Computed values

KAsO3 (R-3) by r²SCAN (remark: doubtful) → hole effective mass (harmonic mean over directions) 3.956 mₑ